Compound; Space group; Theory; Remark; Energy of formation [eV per atom]; experimental value
trigonal niobium tungsten ruthenium carbide Nb₂W₂RuC₅; No. 156; PBEsol; -; -0.08; -
monoclinic ZrTiO₄Br₄; No. 5; HSE06+D3(BJ); -; -1.61; -
tetragonal strontium lead chloride SrPbCl₄; No. 123; optB88-vdW; -; -2.11; -
tetragonal strontium copper zinc nitride Sr₂CuZnN; No. 123; PBEsol; -; -0.26; -
rhombohedral Ca₂Zn₃STe₄; No. 160; r2SCAN; -; -1.05; -
monoclinic lithium yttrium bismuth telluride Li₂YBiTe₄; No. 10; vdW-DF-C09; -; -0.95; -
trigonal MgGeTeO₆; No. 149; r2SCAN+D3(BJ); doubtful: it includes the strain energy of another functional's geometry; -1.89; -
rhombohedral Co-Ni compound CoNi₃; No. 166; MS-PBEl; doubtful: it includes the strain energy of another functional's geometry; -0.01; -
monoclinic Sn₂Ge₃Si₃; No. 8; PBEsol; -; 0.07; -
tetragonal NbSbO₅; No. 85; PBEsol; -; -1.88; -
monoclinic Al₂Si₂O₇; No. 12; TM; -; -2.93; Al2Si2O7 (phase not stated): formation enthalpy -767.5 kcal/mol (298 K)
Li2ZrF6; P-31m; LDA; doubtful: it includes the strain energy of another functional's geometry; -3.66; -
Sc2AuZn; P4/mmm; r2SCAN; -; -0.67; -
orthorhombic hafnium tin zirconium nitride HfSn₃Zr₄N₂; No. 69; MACE-MPA-0 (machine-learned potential); -; -0.34; -
orthorhombic RbLiCdSeS; No. 20; r2SCAN+D4; doubtful: it includes the strain energy of another functional's geometry; -1.24; -
Zr4AgZn3; P4/mmm; PBEsol; -; -0.23; -
Co2IrAl3; P4/mmm; HSE06; -; -0.73; -
orthorhombic Pb₃GeS₄; No. 38; PBEsol; -; -0.46; -
cubic lithium mercury selenide Li₂HgSe; No. 225; r2SCAN; -; -0.80; -
trigonal Pd-Ga compound Pd₂Ga₃; No. 164; SG4; -; -0.57; -
B2Al4AsSb5; P3m1; mBEEF; -; 0.02; -
tetragonal iridium indium germanide Ir₂InGe; No. 123; MS-PBEl; -; -0.11; -
Pb5Se3Te2; R3m; MACE-MPA-0 (machine-learned potential); -; -0.35; -
monoclinic Zn₂OS; No. 8; LDA; doubtful: it includes the strain energy of another functional's geometry; -1.23; -
tetragonal Hf-V-Pt compound Hf₂VPt; No. 123; r2SCAN+SOC; -; -0.54; -
chalcopyrite AgInTe₂; -; optB88-vdW; -; -0.17; formation enthalpy -123 kJ/mol, or -0.3187 eV/atom
tetragonal ruthenium cobalt silicide RuCo₂Si₃; No. 123; r2SCAN; doubtful: it includes the strain energy of another functional's geometry; -0.39; -
orthorhombic barium calcium hafnium oxide BaCa₅HfO₈; No. 71; LDA; -; -3.49; -
cubic Sc-Pd-Pt-Zn compound ScPdPtZn; No. 216; PET-OMat-S (machine-learned potential); -; -0.88; -
Ba2InO3F; P4/nmm; SevenNet-l3i5 (machine-learned potential); -; -2.53; -
CaMg2Pt3; P4/mmm; PET-OMat-S (machine-learned potential); -; -0.82; -
HfPt3S3Se5; Pm; LDA; doubtful: it includes the strain energy of another functional's geometry; -0.65; -